Relaxed structures from a DFT study of Zr on Al's site next to Zr on Al's site in Al2O3 (R-3c)

They can include metastable forms and reference structures, such as a clean host or a free molecule. Learned potentials proposed many of the starting structures, and made any amorphous part.

A periodic cell (Al74O114Zr2, charge +1, net moment 1 μB), relaxed in HSE06:
190
Lattice="4.7529 10.9763 -4.3267 7.1293 -9.6043 -4.3267 -11.8822 -1.372 -4.3267" pbc="T T T"
O -0.732 -1.486 -11.905
O 1.651 0.116 -11.898
O -0.911 1.372 -11.898
Al 0 -0.01 -11.072
Al -0.001 -2.752 -10.583
Al -2.377 1.375 -10.58
Al 2.376 1.372 -10.577
O 0.716 -1.27 -9.763
O 5.495 1.256 -9.763
O 0.918 4.131 -9.763
O -1.646 -5.368 -9.729
O -3.826 -4.117 -9.738
O 0.918 -4.12 -9.733
O -1.648 -2.857 -9.741
O 3.102 -2.864 -9.741
O -4.022 -1.265 -9.748
O 5.489 -1.264 -9.745
O -1.464 -0.006 -9.745
O 3.293 0.003 -9.714
O -4.017 1.261 -9.729
O 0.732 1.263 -9.714
O -1.656 2.861 -9.741
O 3.103 2.851 -9.714
O -3.826 4.116 -9.726
O -1.652 5.381 -9.733
Al -4.754 -5.48 -8.889
Al -0.001 -5.486 -8.889
Al -2.39 -1.386 -8.903
Al 2.362 -1.407 -8.922
Al 7.148 -1.376 -8.903
Al -4.731 2.748 -8.878
Al 4.79 2.75 -8.922
Al -0.024 2.774 -8.921
Al -2.375 6.86 -8.889
Al -0.062 -0.02 -8.451
Al 4.8 -0.043 -8.451
Al 2.389 4.18 -8.451
Al -4.753 -8.223 -8.398
Al -2.377 -4.12 -8.417
Al 2.37 -4.141 -8.412
Al -4.742 0.008 -8.414
Al 9.509 0.002 -8.417
Al -2.396 4.134 -8.412
Al -4.761 8.228 -8.398
O -0.926 -9.604 -7.572
O -3.102 -8.347 -7.572
O -0.734 -6.757 -7.571
O -5.484 -6.747 -7.565
O -3.298 -5.483 -7.578
O 1.449 -5.501 -7.57
O -5.483 -4.236 -7.57
O -0.732 -4.237 -7.573
O 4.018 -4.228 -7.568
O 1.643 -2.691 -7.564
O -3.105 -2.642 -7.578
O 6.407 -2.632 -7.581
O -5.625 -1.403 -7.581
O -0.943 -1.384 -7.582
O 3.829 -1.392 -7.589
O 8.593 -1.367 -7.579
O 1.56 -0.275 -7.609
O -3.107 -0.116 -7.581
O 6.422 -0.124 -7.582
O -5.461 1.496 -7.566
O -0.744 1.496 -7.588
O 4.21 1.489 -7.609
O 8.788 1.485 -7.573
O -3.295 2.751 -7.568
O 6.261 2.769 -7.564
O 1.358 2.902 -7.609
O -5.47 4.01 -7.56
O -0.777 4.039 -7.564
O 4.044 4.013 -7.589
O 8.792 4.006 -7.57
O -7.849 5.603 -7.57
O -3.113 5.612 -7.57
O 1.649 5.625 -7.582
O -5.674 6.857 -7.565
O -0.928 6.869 -7.573
O -3.109 8.13 -7.571
Zr 2.376 1.372 -6.787
Al -7.124 -6.861 -6.725
Al -2.386 -6.855 -6.746
Al 2.372 -6.864 -6.725
Al -4.739 -2.763 -6.73
Al -0.022 -2.756 -6.737
Al 4.771 -2.756 -6.735
Al 9.515 -2.722 -6.73
Al -7.081 1.413 -6.693
Al -2.397 1.362 -6.735
Al 7.15 1.36 -6.737
Al -4.755 5.494 -6.725
Al 0 5.513 -6.737
Al 4.754 5.511 -6.735
Al -2.368 9.61 -6.746
Al 2.383 -9.6 -6.256
Al -4.76 -5.483 -6.256
Al 0.002 -5.489 -6.253
Al 2.375 -1.502 -6.258
Al -2.398 -1.383 -6.265
Al 7.149 -1.384 -6.265
Al -0.112 2.81 -6.258
Al 4.865 2.808 -6.258
Al -2.379 6.859 -6.253
Al 2.376 6.884 -6.265
Al 4.735 -5.482 -6.241
Al -7.093 -1.379 -6.222
Al -9.518 2.78 -6.222
Al -4.739 2.757 -6.241
Al 7.132 6.842 -6.241
O 3.109 -8.12 -5.407
O 0.929 -6.857 -5.414
O 5.666 -6.856 -5.4
O -1.65 -5.589 -5.418
O 3.101 -5.604 -5.4
O 7.847 -5.59 -5.381
O -8.779 -4.013 -5.4
O -4.027 -4.004 -5.414
O 0.723 -4.012 -5.402
O 5.483 -4.015 -5.405
O -6.204 -2.751 -5.402
O 3.31 -2.794 -5.399
O -1.462 -2.744 -5.422
O -8.78 -1.478 -5.429
O -4.03 -1.489 -5.411
O 0.717 -1.497 -5.409
O 5.514 -1.524 -5.417
O 3.207 -0.069 -5.409
O -6.389 0.116 -5.381
O -1.701 0.103 -5.417
O -8.589 1.369 -5.429
O -3.843 1.375 -5.405
O 0.712 1.374 -5.409
O 5.69 1.37 -5.409
O -6.395 2.637 -5.4
O -1.699 2.647 -5.399
O 3.209 2.813 -5.409
O -4.028 4.233 -5.4
O 0.721 4.244 -5.409
O 5.517 4.264 -5.399
O -1.46 5.496 -5.402
O 3.315 5.538 -5.417
O 0.73 6.754 -5.422
O 5.488 6.757 -5.405
O 3.101 8.351 -5.411
O 0.922 9.606 -5.414
Al 4.752 -8.233 -4.563
Al -2.383 -4.097 -4.577
Al 2.367 -4.137 -4.552
Al -0.115 -0.06 -4.56
Al 4.862 -0.069 -4.559
Al -9.506 0 -4.567
Al -4.746 -0.003 -4.562
Al -2.391 4.135 -4.552
Al 2.381 4.246 -4.56
Al 4.746 8.228 -4.562
Al 2.401 -6.852 -4.086
Al 0.001 -2.758 -4.087
Al 4.751 -2.773 -4.079
Al -4.757 -2.741 -4.09
Al -7.122 1.367 -4.071
Al -2.401 1.388 -4.079
Al -0.013 5.494 -4.087
Al 4.778 5.501 -4.079
Zr 2.376 1.372 -4.031
O -0.924 -4.111 -3.254
O -3.113 -2.851 -3.252
O -5.477 -1.262 -3.251
O -0.78 -1.287 -3.255
O 1.651 5.436 -3.255
O 1.652 -5.382 -3.241
O 3.83 -4.127 -3.233
O 1.649 -2.878 -3.239
O 4.041 -1.271 -3.228
O 1.356 -0.156 -3.208
O -3.304 0.006 -3.243
O -5.478 1.263 -3.238
O -0.746 1.252 -3.228
O 4.209 1.254 -3.208
O -3.114 2.863 -3.233
O 1.562 3.019 -3.208
O -0.942 4.128 -3.239
O 3.832 4.136 -3.228
Al -2.401 -1.374 -2.403
Al 2.387 -1.434 -2.366
Al -0.06 2.766 -2.366
Al -0.025 -0.028 -1.895
O 0.917 -1.385 -1.054
O -1.658 -0.112 -1.075
O 0.732 1.482 -1.102

A periodic cell (Al74O114Zr2), relaxed in HSE06:
190
Lattice="4.7529 10.9763 -4.3267 7.1293 -9.6043 -4.3267 -11.8822 -1.372 -4.3267" pbc="T T T"
O -0.734 -1.485 -11.903
O 1.65 0.115 -11.899
O -0.912 1.372 -11.899
Al 0.002 -0.009 -11.067
Al 0.001 -2.752 -10.584
Al -2.373 1.375 -10.579
Al 2.376 1.372 -10.57
O 0.716 -1.275 -9.768
O 5.498 1.258 -9.768
O 0.913 4.133 -9.768
O -1.648 -5.37 -9.728
O -3.824 -4.115 -9.735
O 0.916 -4.124 -9.736
O -1.647 -2.858 -9.739
O 3.099 -2.863 -9.743
O -4.016 -1.265 -9.75
O 5.489 -1.261 -9.745
O -1.461 -0.007 -9.744
O 3.297 0.002 -9.721
O -4.01 1.262 -9.728
O 0.729 1.259 -9.721
O -1.654 2.864 -9.743
O 3.102 2.855 -9.721
O -3.826 4.118 -9.729
O -1.654 5.385 -9.736
Al -4.753 -5.48 -8.888
Al -0.002 -5.491 -8.891
Al -2.385 -1.383 -8.901
Al 2.361 -1.399 -8.916
Al 7.143 -1.373 -8.901
Al -4.731 2.747 -8.882
Al 4.784 2.745 -8.916
Al -0.017 2.771 -8.916
Al -2.378 6.863 -8.891
Al -4.751 -8.223 -8.403
Al -2.376 -4.122 -8.417
Al 2.37 -4.143 -8.414
Al -4.744 0.006 -8.415
Al -0.045 -0.019 -8.44
Al 4.79 -0.029 -8.44
Al 9.51 0.004 -8.417
Al -2.398 4.135 -8.414
Al 2.382 4.164 -8.44
Al -4.762 8.23 -8.403
O -0.926 -9.604 -7.572
O -3.103 -8.347 -7.572
O -0.734 -6.757 -7.572
O -5.484 -6.747 -7.566
O -3.297 -5.482 -7.577
O 1.449 -5.504 -7.572
O -5.481 -4.239 -7.569
O -0.731 -4.238 -7.574
O 4.019 -4.231 -7.57
O 1.643 -2.707 -7.563
O -3.103 -2.645 -7.577
O 6.409 -2.633 -7.58
O -5.612 -1.412 -7.583
O -0.945 -1.386 -7.581
O 3.837 -1.404 -7.601
O 8.594 -1.364 -7.577
O 1.562 -0.3 -7.61
O -3.109 -0.118 -7.58
O 6.425 -0.125 -7.581
O -5.46 1.497 -7.568
O -0.759 1.495 -7.601
O 4.231 1.503 -7.61
O 8.788 1.486 -7.574
O -3.298 2.751 -7.57
O 6.275 2.777 -7.563
O 1.335 2.913 -7.61
O -5.47 4.012 -7.562
O -0.79 4.046 -7.563
O 4.05 4.026 -7.601
O 8.795 4.008 -7.572
O -7.847 5.606 -7.569
O -3.116 5.613 -7.572
O 1.648 5.627 -7.581
O -5.674 6.857 -7.566
O -0.929 6.868 -7.574
O -3.109 8.13 -7.572
Al -7.123 -6.861 -6.726
Al -2.386 -6.858 -6.741
Al 2.371 -6.865 -6.726
Al -4.739 -2.765 -6.729
Al -0.019 -2.756 -6.736
Al 4.771 -2.756 -6.735
Al 9.516 -2.72 -6.729
Al -7.092 1.399 -6.705
Al -2.397 1.362 -6.735
Zr 2.376 1.372 -6.704
Al 7.148 1.362 -6.736
Al -4.756 5.495 -6.726
Al -0.002 5.51 -6.736
Al 4.753 5.511 -6.735
Al -2.37 9.611 -6.741
Al 2.383 -9.599 -6.257
Al -4.761 -5.485 -6.257
Al -0.001 -5.493 -6.252
Al 2.376 -1.497 -6.268
Al -2.397 -1.385 -6.263
Al 7.15 -1.382 -6.263
Al -0.109 2.807 -6.268
Al 4.861 2.807 -6.268
Al -2.382 6.863 -6.252
Al 2.374 6.884 -6.263
Al 4.74 -5.485 -6.245
Al -7.1 -1.375 -6.229
Al -9.519 2.771 -6.229
Al -4.744 2.754 -6.245
Al 7.132 6.848 -6.245
O 3.113 -8.12 -5.409
O 0.93 -6.86 -5.416
O 5.668 -6.854 -5.401
O -1.653 -5.592 -5.418
O 3.102 -5.606 -5.402
O 7.847 -5.586 -5.376
O -8.781 -4.012 -5.401
O -4.029 -4.006 -5.413
O 0.72 -4.018 -5.401
O 5.485 -4.018 -5.407
O -1.465 -2.75 -5.423
O 3.31 -2.804 -5.406
O -6.204 -2.749 -5.401
O -8.781 -1.483 -5.423
O -4.029 -1.491 -5.409
O 0.712 -1.506 -5.409
O 5.522 -1.529 -5.411
O 3.238 -0.124 -5.409
O -6.386 0.113 -5.376
O -1.709 0.098 -5.411
O -8.585 1.37 -5.423
O -3.847 1.374 -5.407
O 0.649 1.374 -5.409
O 5.7 1.37 -5.409
O -6.395 2.634 -5.401
O -1.708 2.651 -5.406
O 3.241 2.867 -5.409
O -4.031 4.233 -5.402
O 0.716 4.252 -5.409
O 5.525 4.269 -5.406
O -1.465 5.501 -5.401
O 3.315 5.547 -5.411
O 0.726 6.76 -5.423
O 5.489 6.76 -5.407
O 3.099 8.351 -5.409
O 0.921 9.608 -5.413
Al 4.756 -8.232 -4.564
Al -2.383 -4.103 -4.574
Al 2.367 -4.137 -4.555
Al -0.111 -0.057 -4.55
Al -9.506 0 -4.575
Al -4.747 -0.004 -4.562
Al -2.391 4.134 -4.555
Al 2.382 4.241 -4.55
Al 4.746 8.229 -4.562
Al 4.857 -0.067 -4.55
Al 2.402 -6.851 -4.088
Al 0 -2.755 -4.088
Al 4.75 -2.772 -4.082
Al -4.759 -2.742 -4.09
Al -7.124 1.366 -4.077
Al -2.4 1.388 -4.082
Zr 2.376 1.372 -4.114
Al -0.01 5.493 -4.088
Al 4.777 5.5 -4.082
O -0.925 -4.109 -3.253
O -3.116 -2.851 -3.25
O -0.794 -1.294 -3.256
O 1.651 5.451 -3.256
O 1.654 -5.379 -3.244
O 3.832 -4.129 -3.236
O 1.649 -2.88 -3.241
O -5.477 -1.264 -3.25
O 4.048 -1.284 -3.217
O 1.334 -0.167 -3.208
O -3.308 0.006 -3.243
O 4.23 1.24 -3.208
O -5.479 1.263 -3.239
O -0.76 1.253 -3.218
O -3.117 2.862 -3.236
O 1.564 3.044 -3.208
O -0.943 4.128 -3.241
O 3.841 4.148 -3.217
Al -2.403 -1.374 -2.402
Al 2.38 -1.419 -2.378
Al -0.043 2.764 -2.378
Al -0.018 -0.025 -1.902
O -1.656 -0.114 -1.075
O 0.729 1.486 -1.096
O 0.913 -1.387 -1.049

A periodic cell (Al74O114Zr2, charge -1, net moment 1 μB), relaxed in HSE06:
190
Lattice="4.7529 10.9763 -4.3267 7.1293 -9.6043 -4.3267 -11.8822 -1.372 -4.3267" pbc="T T T"
O -0.73 -1.477 -11.896
O 1.649 0.113 -11.899
O -0.933 1.379 -11.879
Al -0.001 -0.001 -11.06
Al 0.004 -2.742 -10.578
Al -2.371 1.375 -10.57
Al 2.379 1.366 -10.588
O 3.088 -2.857 -9.751
O 5.497 -1.263 -9.756
O 3.303 -0.019 -9.777
O 5.502 1.251 -9.786
O 3.103 2.854 -9.755
O -1.661 -5.354 -9.681
O -3.843 -4.075 -9.676
O 0.916 -4.12 -9.733
O -1.641 -2.848 -9.728
O -4.002 -1.265 -9.747
O 0.724 -1.262 -9.746
O -1.454 -0.004 -9.739
O -4.008 1.259 -9.733
O 0.727 1.259 -9.744
O -1.654 2.859 -9.741
O -3.825 4.119 -9.736
O 0.923 4.118 -9.728
O -1.658 5.387 -9.724
Al 0.002 -5.488 -8.884
Al -2.371 -1.372 -8.891
Al 2.378 -1.374 -8.918
Al 7.143 -1.379 -8.895
Al -4.741 2.741 -8.889
Al -0.005 2.748 -8.905
Al 4.76 2.723 -8.95
Al -2.378 6.869 -8.893
Al -4.78 -5.449 -8.848
Al 4.779 -0.039 -8.459
Al -4.762 -8.211 -8.357
Al -2.379 -4.114 -8.389
Al 2.369 -4.116 -8.416
Al -4.748 -0.003 -8.416
Al -0.004 -0.001 -8.423
Al 9.513 -0.001 -8.417
Al -2.382 4.123 -8.417
Al 2.394 4.108 -8.407
Al -4.762 8.235 -8.417
O 4.082 1.446 -7.716
O -0.924 -9.606 -7.579
O -3.104 -8.343 -7.552
O -0.728 -6.747 -7.563
O 1.453 -5.484 -7.568
O -5.498 -4.226 -7.551
O -0.725 -4.226 -7.562
O 4.001 -4.224 -7.56
O -3.089 -2.631 -7.557
O 1.639 -2.64 -7.579
O 6.387 -2.616 -7.566
O -5.616 -1.412 -7.591
O -0.917 -1.368 -7.574
O 3.841 -1.413 -7.631
O 8.588 -1.357 -7.566
O -3.104 -0.118 -7.576
O 1.66 -0.134 -7.626
O 6.416 -0.121 -7.588
O -5.445 1.497 -7.564
O -0.764 1.481 -7.612
O 8.788 1.481 -7.576
O 1.45 2.73 -7.596
O 6.255 2.726 -7.602
O -3.291 2.751 -7.571
O -5.455 4.016 -7.571
O -0.747 4.002 -7.604
O 4.082 4.019 -7.64
O 8.771 4.005 -7.568
O -7.854 5.619 -7.565
O -3.111 5.608 -7.577
O -5.669 6.866 -7.557
O -0.926 6.858 -7.571
O -3.104 8.126 -7.587
O -5.503 -6.739 -7.521
O -3.305 -5.469 -7.531
O 1.654 5.577 -7.545
O -7.947 2.842 -7.441
Al 2.457 1.325 -6.849
Al 4.776 5.51 -6.756
Al -2.369 9.609 -6.755
Al -7.142 -6.861 -6.719
Al -2.38 -6.854 -6.719
Al 2.37 -6.863 -6.737
Al -4.738 -2.754 -6.726
Al -0.005 -2.746 -6.729
Al 4.746 -2.74 -6.733
Al 9.506 -2.711 -6.702
Al 7.161 1.347 -6.736
Al -7.085 1.42 -6.694
Al -2.394 1.362 -6.734
Al -4.751 5.494 -6.73
Al -0.035 5.477 -6.724
Al 2.388 -9.604 -6.262
Al -7.096 -1.361 -6.257
Al -2.38 -1.378 -6.251
Al 2.375 -1.405 -6.279
Al -0.046 2.696 -6.287
Al 4.867 2.746 -6.347
Al -2.393 6.87 -6.255
Al 2.389 6.864 -6.251
Al -4.761 -5.493 -6.225
Al 0 -5.488 -6.247
Al 4.721 -5.463 -6.244
Al 7.135 -1.376 -6.248
Al -4.737 2.754 -6.246
Al 7.148 6.872 -6.249
Al -9.588 2.791 -6.131
O 3.261 2.521 -5.721
O 3.202 0.01 -5.549
O 0.816 1.275 -5.539
O 3.449 5.615 -5.482
O 3.11 -8.121 -5.413
O 0.932 -6.867 -5.428
O 5.626 -6.843 -5.378
O -1.65 -5.601 -5.408
O 3.093 -5.597 -5.405
O -8.768 -3.987 -5.415
O -4.026 -4.01 -5.393
O 0.729 -4.011 -5.411
O 5.465 -3.996 -5.392
O 3.293 -2.759 -5.414
O -6.204 -2.742 -5.409
O -1.462 -2.75 -5.423
O -8.785 -1.461 -5.436
O -4.02 -1.492 -5.403
O 0.723 -1.503 -5.416
O 5.494 -1.501 -5.414
O -6.383 0.114 -5.376
O -1.676 0.101 -5.409
O -8.581 1.386 -5.384
O -3.84 1.365 -5.409
O 5.725 1.356 -5.441
O -6.366 2.635 -5.369
O -1.686 2.619 -5.416
O -4.027 4.234 -5.404
O 0.494 4.218 -5.44
O 5.515 4.222 -5.422
O -1.515 5.528 -5.39
O 0.733 6.732 -5.396
O 5.548 6.781 -5.393
O 3.103 8.354 -5.406
O 0.921 9.599 -5.415
O 7.799 -5.562 -5.265
Al 4.743 -8.235 -4.553
Al -2.368 -4.119 -4.563
Al 2.368 -4.115 -4.563
Al -9.524 0.009 -4.573
Al -4.748 -0.007 -4.564
Al -0.038 -0.034 -4.561
Al 4.792 -0.017 -4.602
Zr 2.355 4.001 -4.56
Al -2.383 4.119 -4.564
Al 4.754 8.227 -4.561
Al 2.385 -6.857 -4.1
Al -4.752 -2.753 -4.087
Al -0.002 -2.739 -4.093
Al 4.738 -2.737 -4.085
Al -7.126 1.368 -4.075
Al -2.39 1.375 -4.091
Zr 2.397 1.488 -4.094
Al -0.04 5.505 -4.051
Al 4.79 5.523 -4.093
O 1.664 -5.377 -3.253
O -0.913 -4.102 -3.284
O -5.472 -1.271 -3.257
O -0.796 -1.293 -3.26
O 4.018 -1.244 -3.258
O 3.831 -4.111 -3.239
O -3.115 -2.874 -3.238
O 1.649 -2.866 -3.248
O 1.303 -0.126 -3.171
O -3.306 -0.003 -3.245
O -5.476 1.258 -3.239
O -0.763 1.266 -3.232
O 4.258 1.27 -3.213
O -3.122 2.857 -3.247
O -0.974 4.132 -3.212
O 1.55 5.478 -3.104
O 1.491 2.967 -2.933
Al -2.397 -1.384 -2.405
Al 2.362 -1.376 -2.402
Al -0.116 2.742 -2.307
Al -0.024 -0.022 -1.897
O -1.665 -0.111 -1.074
O 0.912 -1.386 -1.042
O 0.669 1.469 -1.014

A periodic cell (Al74O114Zr2, charge +1, net moment 1 μB), relaxed in DD-r2SCAN (32.2% exact exchange):
190
Lattice="4.7188 10.8976 -4.2966 7.0782 -9.5354 -4.2966 -11.797 -1.3622 -4.2966" pbc="T T T"
O -0.728 -1.475 -11.821
O 1.638 0.114 -11.815
O -0.903 1.361 -11.815
Al 0 -0.011 -10.994
Al -0.001 -2.733 -10.51
Al -2.36 1.365 -10.507
Al 2.359 1.362 -10.504
O -1.634 -5.331 -9.661
O -3.799 -4.088 -9.67
O 0.91 -4.092 -9.666
O -1.636 -2.837 -9.672
O 3.08 -2.843 -9.673
O -3.992 -1.257 -9.681
O 0.711 -1.263 -9.695
O 5.45 -1.256 -9.677
O -1.454 -0.006 -9.677
O 5.456 1.247 -9.695
O -3.987 1.252 -9.661
O -1.644 2.84 -9.673
O -3.8 4.086 -9.658
O 0.91 4.102 -9.695
O -1.64 5.343 -9.666
O 3.268 0.004 -9.645
O 0.729 1.254 -9.645
O 3.08 2.828 -9.645
Al 2.344 -1.398 -8.858
Al 4.756 2.73 -8.858
Al -0.024 2.754 -8.858
Al -4.72 -5.441 -8.825
Al -0.001 -5.448 -8.826
Al -2.373 -1.377 -8.84
Al 7.097 -1.367 -8.84
Al -4.696 2.727 -8.815
Al -2.359 6.811 -8.826
Al -2.36 -4.091 -8.359
Al 2.353 -4.113 -8.355
Al -4.707 0.008 -8.356
Al -0.062 -0.021 -8.392
Al 4.767 -0.043 -8.392
Al 9.441 0.002 -8.359
Al -2.38 4.104 -8.355
Al 2.371 4.15 -8.392
Al -4.719 -8.164 -8.34
Al -4.728 8.168 -8.34
O 1.546 -0.278 -7.555
O 4.185 1.478 -7.555
O 1.345 2.886 -7.555
O -0.919 -9.536 -7.519
O -3.081 -8.288 -7.519
O -5.445 -6.7 -7.512
O -0.73 -6.711 -7.518
O 1.439 -5.463 -7.517
O -3.274 -5.444 -7.525
O -5.444 -4.206 -7.517
O -0.728 -4.207 -7.52
O 3.988 -4.197 -7.515
O 1.63 -2.676 -7.51
O -3.083 -2.625 -7.525
O 6.36 -2.614 -7.528
O -5.582 -1.395 -7.529
O -0.936 -1.375 -7.529
O 3.802 -1.383 -7.536
O 8.532 -1.357 -7.525
O -3.085 -0.115 -7.528
O 6.377 -0.123 -7.529
O -5.421 1.484 -7.513
O -0.74 1.485 -7.536
O 8.725 1.474 -7.52
O -3.27 2.73 -7.515
O 6.22 2.75 -7.51
O -5.432 3.981 -7.507
O -0.774 4.011 -7.51
O 4.015 3.984 -7.536
O 8.729 3.978 -7.517
O -7.793 5.561 -7.517
O -3.092 5.571 -7.517
O 1.636 5.584 -7.529
O -5.633 6.808 -7.512
O -0.921 6.819 -7.52
O -3.088 8.073 -7.518
Al -7.073 -6.812 -6.677
Al -2.369 -6.806 -6.697
Al 2.355 -6.816 -6.677
Al -4.705 -2.745 -6.682
Al -0.023 -2.737 -6.689
Al 4.737 -2.737 -6.686
Al 9.447 -2.702 -6.682
Al 7.1 1.349 -6.689
Al -2.381 1.352 -6.686
Zr 2.359 1.362 -6.739
Al -4.721 5.454 -6.677
Al -0.001 5.474 -6.689
Al 4.72 5.471 -6.686
Al -2.351 9.54 -6.697
Al -7.029 1.403 -6.645
Al 2.366 -9.531 -6.213
Al 0.002 -5.451 -6.21
Al -4.727 -5.444 -6.213
Al 4.7 -5.443 -6.198
Al 2.357 -1.495 -6.215
Al -7.042 -1.369 -6.179
Al -2.381 -1.374 -6.222
Al 7.098 -1.375 -6.222
Al -4.705 2.736 -6.198
Al -9.451 2.76 -6.179
Al -0.114 2.792 -6.215
Al 4.834 2.789 -6.215
Al -2.363 6.809 -6.21
Al 2.359 6.835 -6.222
Al 7.081 6.792 -6.198
O 3.087 -8.063 -5.369
O 0.921 -6.808 -5.376
O 5.625 -6.807 -5.362
O 3.078 -5.564 -5.362
O -1.639 -5.55 -5.38
O -8.716 -3.985 -5.362
O -3.999 -3.977 -5.376
O 0.717 -3.985 -5.364
O 5.444 -3.988 -5.367
O 3.285 -2.776 -5.361
O -6.16 -2.731 -5.364
O -1.453 -2.726 -5.384
O -8.717 -1.466 -5.393
O -4.001 -1.478 -5.373
O 0.711 -1.487 -5.371
O 5.476 -1.514 -5.379
O 3.188 -0.077 -5.371
O -1.69 0.1 -5.379
O -8.529 1.357 -5.393
O -3.818 1.365 -5.367
O 0.698 1.363 -5.371
O 5.65 1.36 -5.371
O -6.349 2.618 -5.362
O -1.688 2.628 -5.361
O 3.19 2.799 -5.371
O -3.999 4.202 -5.362
O 0.715 4.214 -5.371
O 5.479 4.233 -5.361
O -1.451 5.457 -5.364
O 3.291 5.499 -5.379
O 0.724 6.707 -5.384
O 5.45 6.709 -5.367
O 3.079 8.29 -5.373
O 0.914 9.537 -5.376
O 7.791 -5.549 -5.342
O -6.343 0.114 -5.342
Al 4.717 -8.175 -4.53
Al -2.366 -4.068 -4.544
Al 2.35 -4.109 -4.519
Al -0.117 -0.062 -4.527
Al 4.83 -0.07 -4.527
Al -9.438 0 -4.533
Al -4.712 -0.003 -4.529
Al -2.374 4.105 -4.519
Al 2.363 4.218 -4.527
Al 4.712 8.168 -4.529
Al 2.384 -6.803 -4.058
Al 4.716 -2.754 -4.051
Al -4.723 -2.722 -4.062
Al 0 -2.739 -4.059
Al -2.384 1.378 -4.051
Al -0.014 5.455 -4.059
Al 4.744 5.461 -4.051
Al -7.071 1.357 -4.044
Zr 2.359 1.362 -4.003
O 1.64 -5.345 -3.218
O -0.917 -4.082 -3.231
O 3.803 -4.099 -3.21
O 1.636 -2.859 -3.217
O -3.092 -2.83 -3.229
O -5.438 -1.254 -3.228
O -0.777 -1.281 -3.232
O 4.012 -1.263 -3.205
O 1.344 -0.16 -3.186
O -3.28 0.006 -3.22
O -0.742 1.243 -3.205
O 4.185 1.244 -3.186
O -5.44 1.254 -3.215
O -3.093 2.841 -3.21
O 1.548 3.002 -3.186
O -0.935 4.098 -3.217
O 3.806 4.106 -3.205
O 1.638 5.399 -3.232
Al -2.385 -1.365 -2.385
Al 2.369 -1.426 -2.349
Al -0.061 2.747 -2.349
Al -0.025 -0.029 -1.883
O -1.646 -0.111 -1.067
O 0.729 1.47 -1.096
O 0.91 -1.376 -1.046
